Relaxed structures from a DFT study of AlCl3 adsorbed on Al-terminated θ-CuAl2(001) precovered with 2.2 Me-amd per nm²

They can include metastable forms and reference structures, such as a clean host or a free molecule. Learned potentials proposed many of the starting structures, and made any amorphous part.

A slab (Al81C16Cl3Cu30H36N8), relaxed in rev-vdW-DF2 with the first 60 atoms held:
174
Lattice="13.5152 0 0 0 13.5152 0 0 0 27.5" pbc="T T F"
Al 2.275 0.068 6
Al 5.474 0.428 6
Al 13.447 2.275 6
Al 3.131 2.635 6
Al 7.681 2.771 6
Al 10.88 3.131 6
Al 5.338 4.978 6
Al 8.537 5.338 6
Al 13.087 5.474 6
Al 2.771 5.834 6
Al 10.744 7.681 6
Al 0.428 8.041 6
Al 4.978 8.177 6
Al 8.177 8.537 6
Al 2.635 10.384 6
Al 5.834 10.744 6
Al 10.384 10.88 6
Al 0.068 11.24 6
Al 8.041 13.087 6
Al 11.24 13.447 6
Cu 0 0 7.218
Cu 9.461 1.352 7.218
Cu 5.406 2.703 7.218
Cu 1.352 4.055 7.218
Cu 10.812 5.406 7.218
Cu 6.758 6.758 7.218
Cu 2.703 8.109 7.218
Cu 12.164 9.461 7.218
Cu 8.109 10.812 7.218
Cu 4.055 12.164 7.218
Al 3.987 0.924 8.435
Al 7.186 1.284 8.435
Al 11.736 1.419 8.435
Al 1.419 1.779 8.435
Al 9.393 3.627 8.435
Al 12.591 3.987 8.435
Al 3.627 4.122 8.435
Al 6.826 4.482 8.435
Al 1.284 6.33 8.435
Al 4.482 6.69 8.435
Al 9.033 6.826 8.435
Al 12.232 7.186 8.435
Al 6.69 9.033 8.435
Al 9.889 9.393 8.435
Al 0.924 9.529 8.435
Al 4.122 9.889 8.435
Al 12.096 11.736 8.435
Al 1.779 12.096 8.435
Al 6.33 12.232 8.435
Al 9.529 12.591 8.435
Cu 0 0 9.653
Cu 9.461 1.352 9.653
Cu 5.406 2.703 9.653
Cu 1.352 4.055 9.653
Cu 10.812 5.406 9.653
Cu 6.758 6.758 9.653
Cu 2.703 8.109 9.653
Cu 12.164 9.461 9.653
Cu 8.109 10.812 9.653
Cu 4.055 12.164 9.653
Al 2.277 0.075 10.826
Al 5.527 0.435 10.766
Al 13.402 2.265 10.763
Al 3.136 2.656 10.846
Al 10.861 3.115 10.824
Al 5.318 4.983 10.796
Al 8.548 5.327 10.841
Al 13.087 5.442 10.834
Al 0.421 7.971 10.755
Al 4.997 8.219 10.794
Al 8.2 8.537 10.834
Al 2.638 10.398 10.784
Al 10.411 10.912 10.831
Al 0.083 11.228 10.796
Al 8.077 13.1 10.834
Al 7.704 2.774 10.876
Al 2.768 5.81 10.85
Al 10.736 7.64 10.868
Al 5.853 10.765 10.872
Al 11.25 13.434 10.882
Cu 1.346 4.059 12.127
Cu 6.782 6.805 12.094
Cu 2.716 8.052 12.103
Cu 12.175 9.421 12.111
Cu 4.054 12.179 12.149
Cu 0.001 13.463 12.144
Cu 9.5 1.336 12.156
Cu 5.427 2.736 12.197
Cu 10.832 5.353 12.168
Cu 8.131 10.852 12.167
Al 1.018 9.584 12.9
Al 3.911 0.969 12.988
Al 1.398 1.77 13.049
Al 12.547 3.671 12.991
Al 6.939 4.522 13.043
Al 4.509 6.579 12.991
Al 12.509 7.078 13.032
Al 9.849 9.228 12.991
Al 4.189 9.855 13.045
Al 6.431 12.579 13.002
Al 6.699 9.035 13.228
Al 9.687 12.544 13.192
Al 9.51 3.567 13.339
Al 3.549 4.07 13.33
Al 9.003 6.597 13.329
Al 1.834 12.174 13.306
Al 11.681 1.147 13.414
Al 1.524 6.205 13.402
Al 12.523 11.542 13.386
Al 7.384 1.577 13.476
H 8.127 11.335 15.116
H 11.399 9.876 15.205
N 9.797 12.594 15.152
N 11.562 0.61 15.292
H 4.558 2.47 15.329
N 9.556 3.344 15.265
N 3.27 4.102 15.26
H 10.96 4.9 15.289
N 2.016 6.076 15.286
N 13.06 11.159 15.255
N 1.666 12.154 15.256
H 3.599 12.946 15.343
N 7.719 1.889 15.382
H 1.279 8.032 15.358
H 5.991 0.734 15.641
H 13.15 1.951 15.552
Cl 6.906 8.821 15.652
Al 8.291 6.967 15.771
C 8.877 11.677 15.84
C 2.667 5.094 15.929
C 12.181 10.181 15.916
C 0.667 11.525 15.898
C 10.708 13.264 15.871
C 8.7 2.598 15.972
C 3.999 3.099 16.034
C 10.516 4.182 15.993
C 2.839 12.557 16.036
C 12.618 1.181 16.132
C 1.584 7.243 16.064
H 12.717 9.263 16.205
H 9.38 10.778 16.233
C 6.778 1.188 16.261
H 13.359 0.42 16.434
H 11.342 3.591 16.424
H 3.324 2.435 16.604
H 3.295 11.716 16.585
H 4.729 3.556 16.721
Cl 6.902 5.537 16.728
H 0.711 7.026 16.705
H 2.4 7.65 16.682
H 8.337 12.166 16.665
H 7.253 0.362 16.816
H 10.04 4.762 16.797
H 11.676 10.583 16.807
H 2.6 13.363 16.754
H 12.225 1.665 17.041
H 6.303 1.867 16.987
Cl 9.781 7.628 17.239
C 0.862 11.148 17.347
C 2.772 5.127 17.434
H 1.556 10.292 17.422
C 10.823 13.043 17.362
C 8.817 2.584 17.477
H 11.859 12.792 17.63
H 3.746 5.554 17.732
H 10.171 12.245 17.724
H 9.851 2.746 17.8
H 13.442 10.862 17.836
H 10.573 0.45 17.908
H 8.461 1.642 17.907
H 8.208 3.402 17.896
H 2.718 4.116 17.855
H 1.979 5.728 17.888
H 1.313 11.973 17.913

A slab (Al81C16Cl3Cu30H36N8), relaxed in rev-vdW-DF2 with the first 60 atoms held:
174
Lattice="13.5152 0 0 0 13.5152 0 0 0 27.5" pbc="T T F"
Al 2.275 0.068 6
Al 5.474 0.428 6
Al 13.447 2.275 6
Al 3.131 2.635 6
Al 7.681 2.771 6
Al 10.88 3.131 6
Al 5.338 4.978 6
Al 8.537 5.338 6
Al 13.087 5.474 6
Al 2.771 5.834 6
Al 10.744 7.681 6
Al 0.428 8.041 6
Al 4.978 8.177 6
Al 8.177 8.537 6
Al 2.635 10.384 6
Al 5.834 10.744 6
Al 10.384 10.88 6
Al 0.068 11.24 6
Al 8.041 13.087 6
Al 11.24 13.447 6
Cu 0 0 7.218
Cu 9.461 1.352 7.218
Cu 5.406 2.703 7.218
Cu 1.352 4.055 7.218
Cu 10.812 5.406 7.218
Cu 6.758 6.758 7.218
Cu 2.703 8.109 7.218
Cu 12.164 9.461 7.218
Cu 8.109 10.812 7.218
Cu 4.055 12.164 7.218
Al 3.987 0.924 8.435
Al 7.186 1.284 8.435
Al 11.736 1.419 8.435
Al 1.419 1.779 8.435
Al 9.393 3.627 8.435
Al 12.591 3.987 8.435
Al 3.627 4.122 8.435
Al 6.826 4.482 8.435
Al 1.284 6.33 8.435
Al 4.482 6.69 8.435
Al 9.033 6.826 8.435
Al 12.232 7.186 8.435
Al 6.69 9.033 8.435
Al 9.889 9.393 8.435
Al 0.924 9.529 8.435
Al 4.122 9.889 8.435
Al 12.096 11.736 8.435
Al 1.779 12.096 8.435
Al 6.33 12.232 8.435
Al 9.529 12.591 8.435
Cu 0 0 9.653
Cu 9.461 1.352 9.653
Cu 5.406 2.703 9.653
Cu 1.352 4.055 9.653
Cu 10.812 5.406 9.653
Cu 6.758 6.758 9.653
Cu 2.703 8.109 9.653
Cu 12.164 9.461 9.653
Cu 8.109 10.812 9.653
Cu 4.055 12.164 9.653
Al 2.265 0.064 10.802
Al 3.091 2.598 10.755
Al 7.702 2.768 10.783
Al 10.943 3.122 10.796
Al 5.251 4.991 10.752
Al 8.55 5.321 10.789
Al 10.738 7.692 10.85
Al 0.444 8.027 10.807
Al 4.957 8.2 10.784
Al 5.819 10.726 10.769
Al 10.407 10.921 10.764
Al 0.145 11.213 10.766
Al 5.466 0.403 10.925
Al 13.437 2.292 10.87
Al 13.088 5.47 10.859
Al 2.706 5.839 10.867
Al 8.219 8.512 10.864
Al 2.646 10.353 10.875
Al 7.998 13.085 10.874
Al 11.255 13.497 10.872
Cu 13.512 0.061 12.13
Cu 5.371 2.674 12.082
Cu 1.313 4.047 12.144
Cu 10.822 5.438 12.141
Cu 6.756 6.748 12.092
Cu 12.204 9.477 12.069
Cu 8.126 10.75 12.111
Cu 9.474 1.324 12.178
Cu 2.696 8.081 12.178
Cu 4.042 12.175 12.2
Al 6.907 4.426 12.899
Al 6.454 9.057 12.943
Al 3.645 1.046 13.017
Al 3.619 4.093 13.038
Al 4.491 6.573 13.018
Al 12.39 7.183 12.995
Al 12.127 11.747 13.003
Al 1.672 11.954 13.02
Al 9.633 12.5 13.018
Al 7.141 1.314 13.113
Al 9.42 3.62 13.056
Al 8.982 6.788 13.149
Al 10.004 9.479 13.145
Al 6.305 11.994 13.21
Al 11.756 1.574 13.28
Al 3.983 9.926 13.331
Al 1.104 1.874 13.437
Al 12.662 4.232 13.385
Al 1.405 6.237 13.389
Al 0.806 9.22 13.353
N 6.741 1.096 15.022
H 5.967 3.037 15.064
N 8.796 7.173 15.073
N 10.113 9.1 15.066
N 6.814 12.285 15.09
H 9.827 1.014 15.245
N 11.9 1.276 15.214
N 12.777 4.893 15.246
H 7.625 5.444 15.211
H 7.088 10.213 15.226
H 11.81 10.314 15.201
N 0.648 1.863 15.334
H 10.696 4.684 15.273
N 1.41 5.815 15.297
H 3.252 6.799 15.47
H 2.532 2.741 15.588
C 9.384 8.186 15.722
C 6.848 13.467 15.713
C 6.407 2.315 15.768
C 7.92 6.289 15.848
Al 1.289 9.945 15.765
Cl 3.612 9.907 15.785
C 10.677 0.93 15.939
C 13.024 1.472 15.924
C 0.337 5.329 15.931
C 11.002 9.957 15.858
C 7.128 11.093 15.884
C 11.526 4.743 15.995
C 2.567 6.22 16.104
C 1.795 2.187 16.19
H 7.296 2.789 16.222
H 6.995 6.798 16.174
H 10.488 10.855 16.249
Cl 0.871 12.073 16.162
H 8.145 11.142 16.309
H 10.701 13.406 16.317
H 3.131 5.343 16.474
H 2.296 1.277 16.566
H 5.655 2.123 16.55
H 11.495 3.823 16.606
H 11.332 5.61 16.649
H 8.432 5.872 16.732
H 11.482 9.415 16.685
H 6.399 10.935 16.695
H 10.483 1.607 16.79
H 2.282 6.861 16.949
H 1.513 2.824 17.041
C 9.206 8.297 17.218
C 7.027 13.495 17.212
C 12.982 1.267 17.421
C 0.311 5.311 17.441
H 8.156 8.126 17.487
H 7.873 12.855 17.5
H 7.22 0.988 17.588
Cl 0.696 8.961 17.637
H 9.504 9.279 17.594
H 12.343 0.413 17.673
H 9.804 7.535 17.745
H 6.135 13.093 17.719
H 0.46 1.064 17.83
H 13.11 4.577 17.825
H 1.301 5.073 17.849
H 0.037 6.306 17.826
H 12.572 2.155 17.931

A slab (Al81C16Cl3Cu30H36N8), relaxed in rev-vdW-DF2 with the first 60 atoms held:
174
Lattice="13.5152 0 0 0 13.5152 0 0 0 27.5" pbc="T T F"
Al 2.275 0.068 6
Al 5.474 0.428 6
Al 13.447 2.275 6
Al 3.131 2.635 6
Al 7.681 2.771 6
Al 10.88 3.131 6
Al 5.338 4.978 6
Al 8.537 5.338 6
Al 13.087 5.474 6
Al 2.771 5.834 6
Al 10.744 7.681 6
Al 0.428 8.041 6
Al 4.978 8.177 6
Al 8.177 8.537 6
Al 2.635 10.384 6
Al 5.834 10.744 6
Al 10.384 10.88 6
Al 0.068 11.24 6
Al 8.041 13.087 6
Al 11.24 13.447 6
Cu 0 0 7.218
Cu 9.461 1.352 7.218
Cu 5.406 2.703 7.218
Cu 1.352 4.055 7.218
Cu 10.812 5.406 7.218
Cu 6.758 6.758 7.218
Cu 2.703 8.109 7.218
Cu 12.164 9.461 7.218
Cu 8.109 10.812 7.218
Cu 4.055 12.164 7.218
Al 3.987 0.924 8.435
Al 7.186 1.284 8.435
Al 11.736 1.419 8.435
Al 1.419 1.779 8.435
Al 9.393 3.627 8.435
Al 12.591 3.987 8.435
Al 3.627 4.122 8.435
Al 6.826 4.482 8.435
Al 1.284 6.33 8.435
Al 4.482 6.69 8.435
Al 9.033 6.826 8.435
Al 12.232 7.186 8.435
Al 6.69 9.033 8.435
Al 9.889 9.393 8.435
Al 0.924 9.529 8.435
Al 4.122 9.889 8.435
Al 12.096 11.736 8.435
Al 1.779 12.096 8.435
Al 6.33 12.232 8.435
Al 9.529 12.591 8.435
Cu 0 0 9.653
Cu 9.461 1.352 9.653
Cu 5.406 2.703 9.653
Cu 1.352 4.055 9.653
Cu 10.812 5.406 9.653
Cu 6.758 6.758 9.653
Cu 2.703 8.109 9.653
Cu 12.164 9.461 9.653
Cu 8.109 10.812 9.653
Cu 4.055 12.164 9.653
Al 0.163 11.205 10.71
Al 8.022 13.114 10.749
Al 2.288 0.065 10.85
Al 5.497 0.451 10.793
Al 13.401 2.265 10.767
Al 7.683 2.801 10.847
Al 10.862 3.131 10.838
Al 5.322 4.995 10.815
Al 8.549 5.342 10.844
Al 13.088 5.444 10.831
Al 10.729 7.665 10.833
Al 0.435 7.979 10.763
Al 4.983 8.231 10.778
Al 10.408 10.931 10.831
Al 3.14 2.65 10.851
Al 2.764 5.833 10.87
Al 8.188 8.58 10.885
Al 2.699 10.386 10.892
Al 5.833 10.759 10.852
Al 11.245 13.456 10.956
Cu 12.176 9.382 12.048
Cu 9.469 1.41 12.103
Cu 1.35 4.066 12.116
Cu 6.8 6.861 12.121
Cu 8.117 10.836 12.147
Cu 0.032 13.468 12.145
Cu 5.431 2.759 12.2
Cu 10.834 5.363 12.17
Cu 2.702 8.11 12.15
Cu 4.068 12.183 12.155
Al 3.932 0.986 13.05
Al 1.413 1.791 13.047
Al 12.556 3.655 13.021
Al 6.969 4.571 13.043
Al 4.523 6.652 12.996
Al 12.474 7.089 13.004
Al 0.933 9.618 12.964
Al 6.39 12.544 13.016
Al 9.184 7.029 13.069
Al 6.464 9.16 13.14
Al 12.38 11.588 13.13
Al 9.156 12.791 13.225
Al 9.489 3.598 13.344
Al 3.561 4.135 13.287
Al 11.645 1.15 13.445
Al 7.365 1.611 13.447
Al 1.478 6.226 13.39
Al 10.1 9.867 13.353
Al 3.924 9.999 13.408
Al 1.851 12.157 13.351
N 11.099 11.185 14.565
C 10.361 12.499 14.871
N 11.287 0.112 14.963
N 3.301 4.185 15.217
H 5.047 3.062 15.29
N 9.532 3.326 15.269
H 10.989 4.831 15.303
N 1.723 5.915 15.302
N 3.402 10.179 15.285
N 2.211 12.195 15.27
H 0.941 0.332 15.406
N 7.654 1.921 15.359
H 3.929 8.152 15.418
H 12.322 9.661 15.39
Al 8.514 7.363 15.545
H 5.846 0.883 15.584
H 0.603 7.665 15.566
Cl 7.286 9.249 15.683
C 11.797 10.569 15.729
C 2.448 4.959 15.902
C 2.863 11.225 15.929
C 8.636 2.617 15.967
C 4.237 3.355 15.971
C 10.503 4.141 16.009
H 8.762 11.514 15.977
C 0.883 6.774 16.146
C 3.789 9.011 16.093
C 9.479 12.339 16.107
C 1.624 13.281 16.054
C 6.67 1.247 16.217
H 12.442 1.381 16.165
H 12.547 11.258 16.154
C 11.72 0.555 16.284
H 3.769 2.427 16.349
Cl 7.114 5.817 16.273
H 8.914 13.266 16.265
H 2.387 0.474 16.426
H 13.456 6.282 16.449
H 11.296 3.523 16.466
H 11.091 10.265 16.513
H 4.739 9.156 16.63
H 7.086 0.362 16.729
H 4.699 3.901 16.809
H 10.027 4.755 16.786
H 3 8.74 16.811
H 10.886 0.943 16.901
H 1.037 12.913 16.91
H 12.217 13.282 16.879
H 6.248 1.922 16.976
H 1.412 7.114 17.049
Cl 10.091 7.605 17.032
H 10.052 12.141 17.029
C 2.309 4.754 17.392
C 2.97 11.304 17.434
C 8.697 2.625 17.474
H 2.563 3.727 17.677
H 1.284 4.957 17.722
H 9.71 2.822 17.838
H 3.805 10.704 17.807
H 3.119 12.341 17.759
H 8.361 1.673 17.899
H 8.044 3.426 17.862
H 2.98 5.429 17.949
H 2.047 10.94 17.917

A slab (Al81C16Cl3Cu30H36N8), relaxed in rev-vdW-DF2 with the first 60 atoms held:
174
Lattice="13.5152 0 0 0 13.5152 0 0 0 27.5" pbc="T T F"
Al 2.275 0.068 6
Al 5.474 0.428 6
Al 13.447 2.275 6
Al 3.131 2.635 6
Al 7.681 2.771 6
Al 10.88 3.131 6
Al 5.338 4.978 6
Al 8.537 5.338 6
Al 13.087 5.474 6
Al 2.771 5.834 6
Al 10.744 7.681 6
Al 0.428 8.041 6
Al 4.978 8.177 6
Al 8.177 8.537 6
Al 2.635 10.384 6
Al 5.834 10.744 6
Al 10.384 10.88 6
Al 0.068 11.24 6
Al 8.041 13.087 6
Al 11.24 13.447 6
Cu 0 0 7.218
Cu 9.461 1.352 7.218
Cu 5.406 2.703 7.218
Cu 1.352 4.055 7.218
Cu 10.812 5.406 7.218
Cu 6.758 6.758 7.218
Cu 2.703 8.109 7.218
Cu 12.164 9.461 7.218
Cu 8.109 10.812 7.218
Cu 4.055 12.164 7.218
Al 3.987 0.924 8.435
Al 7.186 1.284 8.435
Al 11.736 1.419 8.435
Al 1.419 1.779 8.435
Al 9.393 3.627 8.435
Al 12.591 3.987 8.435
Al 3.627 4.122 8.435
Al 6.826 4.482 8.435
Al 1.284 6.33 8.435
Al 4.482 6.69 8.435
Al 9.033 6.826 8.435
Al 12.232 7.186 8.435
Al 6.69 9.033 8.435
Al 9.889 9.393 8.435
Al 0.924 9.529 8.435
Al 4.122 9.889 8.435
Al 12.096 11.736 8.435
Al 1.779 12.096 8.435
Al 6.33 12.232 8.435
Al 9.529 12.591 8.435
Cu 0 0 9.653
Cu 9.461 1.352 9.653
Cu 5.406 2.703 9.653
Cu 1.352 4.055 9.653
Cu 10.812 5.406 9.653
Cu 6.758 6.758 9.653
Cu 2.703 8.109 9.653
Cu 12.164 9.461 9.653
Cu 8.109 10.812 9.653
Cu 4.055 12.164 9.653
Al 2.251 0.051 10.837
Al 5.507 0.411 10.794
Al 13.403 2.274 10.776
Al 3.1 2.631 10.824
Al 7.685 2.798 10.803
Al 10.884 3.114 10.8
Al 5.289 4.994 10.779
Al 13.083 5.458 10.831
Al 10.731 7.668 10.838
Al 0.433 7.989 10.768
Al 5.003 8.182 10.789
Al 8.188 8.54 10.836
Al 2.626 10.381 10.828
Al 5.84 10.713 10.789
Al 10.409 10.912 10.807
Al 0.07 11.237 10.821
Al 8.55 5.349 10.854
Al 2.752 5.821 10.864
Al 8.072 13.068 10.879
Al 11.236 13.428 10.863
Cu 9.468 1.305 12.127
Cu 5.342 2.733 12.136
Cu 1.329 4.068 12.126
Cu 6.803 6.761 12.101
Cu 2.731 8.071 12.132
Cu 12.198 9.427 12.099
Cu 13.472 13.493 12.139
Cu 10.802 5.417 12.174
Cu 8.12 10.814 12.174
Cu 3.994 12.12 12.174
Al 3.857 0.947 12.965
Al 9.312 3.593 13.048
Al 12.507 3.735 13.015
Al 4.522 6.577 13.01
Al 12.511 7.091 13.03
Al 9.908 9.293 12.984
Al 1.001 9.578 12.967
Al 4.419 9.771 13.005
Al 6.312 12.29 13.049
Al 7.148 1.274 13.078
Al 1.354 1.79 13.064
Al 6.809 4.471 13.083
Al 9.703 12.522 13.197
Al 3.543 4.059 13.316
Al 9.009 6.777 13.306
Al 12.373 11.594 13.339
Al 1.738 12.153 13.298
Al 11.627 1.204 13.382
Al 1.533 6.201 13.414
Al 6.96 8.864 13.417
N 9.594 12.792 15.138
N 8.739 6.712 15.238
H 8.396 11.088 15.201
N 12.873 11.34 15.247
N 11.333 0.837 15.283
H 4.691 2.49 15.314
N 3.303 4.057 15.257
H 10.382 5.421 15.307
N 1.974 5.987 15.311
N 7.211 8.491 15.335
H 11.264 9.999 15.273
N 1.452 12.371 15.255
H 3.331 13.274 15.358
H 1.17 7.914 15.457
H 13.162 1.802 15.604
H 6.054 10.216 15.615
C 10.337 0.135 15.848
C 2.629 4.995 15.937
C 7.896 7.495 15.923
C 0.393 11.853 15.914
C 8.643 11.939 15.852
C 4.087 3.081 16.017
C 9.588 5.775 15.981
C 11.937 10.491 15.993
C 2.484 13.025 16.012
C 1.46 7.091 16.13
H 7.701 12.465 16.083
C 12.253 1.55 16.173
C 6.389 9.346 16.199
H 9.029 4.885 16.325
H 2.148 0.424 16.531
H 11.838 2.505 16.545
H 3.449 2.377 16.58
H 5.475 8.836 16.553
H 12.46 9.696 16.551
H 4.782 3.56 16.727
H 0.558 6.811 16.704
H 11.307 11.065 16.693
H 10.074 6.251 16.848
H 2.222 7.484 16.824
H 9.06 11.53 16.789
H 2.915 12.311 16.803
H 12.553 0.935 17.038
H 6.945 9.719 17.075
C 10.041 0.324 17.32
C 2.644 4.956 17.447
C 7.715 7.261 17.406
C 0.435 11.789 17.421
Cl 5.68 0.159 17.491
H 8.974 0.178 17.523
H 10.319 1.332 17.646
H 7.942 6.225 17.677
H 6.687 7.48 17.715
H 2.691 3.927 17.819
H 3.53 5.486 17.84
H 1.093 10.969 17.759
H 1.757 5.436 17.871
H 12.96 11.617 17.853
H 0.83 12.719 17.851
H 10.6 13.124 17.948
H 8.379 7.917 17.995
Al 4.067 12.702 18.419
Cl 4.195 10.648 18.865
Cl 2.784 0.387 19.582

A slab (Al81C16Cl3Cu30H36N8), relaxed in rev-vdW-DF2 with the first 60 atoms held:
174
Lattice="13.5152 0 0 0 13.5152 0 0 0 27.5" pbc="T T F"
Al 2.275 0.068 6
Al 5.474 0.428 6
Al 13.447 2.275 6
Al 3.131 2.635 6
Al 7.681 2.771 6
Al 10.88 3.131 6
Al 5.338 4.978 6
Al 8.537 5.338 6
Al 13.087 5.474 6
Al 2.771 5.834 6
Al 10.744 7.681 6
Al 0.428 8.041 6
Al 4.978 8.177 6
Al 8.177 8.537 6
Al 2.635 10.384 6
Al 5.834 10.744 6
Al 10.384 10.88 6
Al 0.068 11.24 6
Al 8.041 13.087 6
Al 11.24 13.447 6
Cu 0 0 7.218
Cu 9.461 1.352 7.218
Cu 5.406 2.703 7.218
Cu 1.352 4.055 7.218
Cu 10.812 5.406 7.218
Cu 6.758 6.758 7.218
Cu 2.703 8.109 7.218
Cu 12.164 9.461 7.218
Cu 8.109 10.812 7.218
Cu 4.055 12.164 7.218
Al 3.987 0.924 8.435
Al 7.186 1.284 8.435
Al 11.736 1.419 8.435
Al 1.419 1.779 8.435
Al 9.393 3.627 8.435
Al 12.591 3.987 8.435
Al 3.627 4.122 8.435
Al 6.826 4.482 8.435
Al 1.284 6.33 8.435
Al 4.482 6.69 8.435
Al 9.033 6.826 8.435
Al 12.232 7.186 8.435
Al 6.69 9.033 8.435
Al 9.889 9.393 8.435
Al 0.924 9.529 8.435
Al 4.122 9.889 8.435
Al 12.096 11.736 8.435
Al 1.779 12.096 8.435
Al 6.33 12.232 8.435
Al 9.529 12.591 8.435
Cu 0 0 9.653
Cu 9.461 1.352 9.653
Cu 5.406 2.703 9.653
Cu 1.352 4.055 9.653
Cu 10.812 5.406 9.653
Cu 6.758 6.758 9.653
Cu 2.703 8.109 9.653
Cu 12.164 9.461 9.653
Cu 8.109 10.812 9.653
Cu 4.055 12.164 9.653
Al 2.254 0.053 10.831
Al 5.508 0.413 10.792
Al 13.404 2.273 10.781
Al 3.103 2.631 10.83
Al 7.686 2.8 10.803
Al 10.886 3.114 10.801
Al 5.289 4.993 10.779
Al 13.082 5.456 10.835
Al 10.731 7.67 10.841
Al 0.43 7.988 10.767
Al 5.001 8.177 10.791
Al 8.189 8.54 10.842
Al 2.618 10.383 10.825
Al 5.841 10.707 10.785
Al 10.407 10.911 10.808
Al 0.064 11.242 10.827
Al 8.55 5.352 10.855
Al 2.752 5.817 10.867
Al 8.079 13.068 10.884
Al 11.236 13.427 10.867
Cu 9.471 1.307 12.129
Cu 5.337 2.731 12.141
Cu 1.329 4.062 12.128
Cu 6.8 6.76 12.102
Cu 2.729 8.067 12.132
Cu 12.193 9.437 12.104
Cu 13.476 13.493 12.14
Cu 10.8 5.419 12.175
Cu 8.122 10.818 12.18
Cu 3.996 12.115 12.158
Al 3.865 0.931 12.98
Al 9.314 3.594 13.049
Al 12.508 3.739 13.023
Al 4.518 6.568 13.014
Al 12.505 7.097 13.03
Al 9.912 9.305 13
Al 0.998 9.58 12.956
Al 4.416 9.768 12.998
Al 6.307 12.294 13.034
Al 7.148 1.276 13.075
Al 1.368 1.778 13.064
Al 6.809 4.469 13.082
Al 9.705 12.525 13.223
Al 3.537 4.053 13.333
Al 9.008 6.784 13.307
Al 1.753 12.177 13.304
Al 11.632 1.207 13.38
Al 1.525 6.203 13.407
Al 6.957 8.865 13.421
Al 12.391 11.604 13.375
N 8.737 6.716 15.238
H 8.203 11.276 15.225
N 1.568 12.231 15.249
N 9.557 12.856 15.157
N 11.371 0.818 15.275
N 3.261 4.04 15.266
H 10.391 5.438 15.305
N 1.955 5.985 15.303
N 7.199 8.486 15.338
H 11.171 10.19 15.333
N 12.905 11.365 15.269
H 3.582 12.793 15.319
H 4.652 2.479 15.353
H 1.215 7.937 15.452
H 13.284 1.617 15.566
H 6.019 10.195 15.615
C 10.354 0.162 15.855
C 2.572 4.972 15.938
C 7.893 7.495 15.926
C 0.504 11.753 15.912
C 8.559 12.077 15.888
C 3.99 3.029 16.038
C 9.594 5.784 15.979
C 11.925 10.586 16.032
C 2.766 12.572 16.022
C 1.437 7.089 16.119
C 12.37 1.434 16.154
C 6.37 9.334 16.203
H 7.68 12.683 16.177
H 9.042 4.89 16.321
H 3.313 2.294 16.509
H 12.386 9.722 16.54
H 12.047 2.412 16.558
H 0.496 6.83 16.638
H 5.466 8.811 16.565
H 3.101 11.74 16.665
H 2.615 13.466 16.652
H 4.623 3.478 16.822
H 10.077 6.264 16.846
H 11.387 11.19 16.783
H 8.977 11.601 16.792
H 2.174 7.436 16.863
H 12.642 0.778 16.995
H 6.929 9.718 17.073
C 10.094 0.362 17.331
C 2.517 4.897 17.444
C 7.715 7.258 17.408
C 0.59 11.587 17.411
H 9.02 0.317 17.544
H 10.472 1.333 17.669
H 7.964 6.229 17.684
H 6.68 7.452 17.714
H 1.05 10.613 17.66
H 2.513 3.857 17.787
H 1.625 5.393 17.842
H 3.398 5.383 17.898
H 13.118 11.614 17.883
H 1.209 12.366 17.869
H 10.583 13.102 17.946
H 8.362 7.93 17.997
Cl 1.061 1.524 19.339
Al 1.321 2.827 20.992
Cl 3.101 3.952 21.062
Cl 13.116 3.552 21.966
